[DFT-r2SCAN] AlLaLi2O4 (I-42m), +2.4% equibiaxial strain in (110), other strain components zero: static permittivity = 16.0
[DFT-PBEsol] ScZrCuZn (P4mm), on the lattice of ScZrAuZn: density of states within about 0.2 eV of the Fermi level = 1.264 states/eV per atom, mean Fermi velocity = 1.831 10⁵ m/s, Drude plasma energy (mean over directions) = 3.073 eV, Drude plasma energy (in the basal plane) = 2.824 eV, Drude plasma energy (along c) = 3.519 eV, resistivity times mean free path, ρλ (mean over directions) = 12.32 10⁻¹⁶ Ω m²
[r2SCAN+D3(BJ)-ATM+SOC] CuRu3Ti4 (Pmmm): calculated band gap = 0.00 eV
[DFT-HSE06] C49 TiSi2 (Cmcm) (remark: without LO-TO splitting): top optical phonon = 476 cm⁻¹
[rVV10] NbSnS2Se2 (P-6m2), at 1 GPa: calculated band gap = 0.00 eV
[DFT-r2SCAN] Ag2Al4CuIr (P3m1), +0.8% uniaxial deformation along [11-20]: lowest optical phonon at the zone centre (negative if imaginary) = 40.89 cm⁻¹
[DFT-HSE06] F6HfSr (Fm-3m): calculated smallest direct gap = 9.294 eV
[DFT-PBEsol] MoNb2O8 (P1), ε_biax = +1.6% in the (001) plane: static permittivity = 21.1
[DFT-PBEsol] NiTi2V2Zn (I-4m2): calculated band gap = 0.00 eV
[DFT-r2SCAN] ordered ZnSn0.5Si0.5As1.5P0.5 (P1) (remark: without LO-TO splitting): top optical phonon = 434 cm⁻¹
[DFT (LDA)] Al4Co6CuRu (I4mm): density of states within about 0.4 eV of the Fermi level = 1.045 states/eV per atom, spin polarisation near the Fermi level = -39.77 %, largest spin moment on one atom = 1.248 μB
[DFT-r2SCAN] Br2Cl4K2Mn (I4/mmm), ε_biax = +1.2% in the (001) plane: net moment = 0.33 μB per atom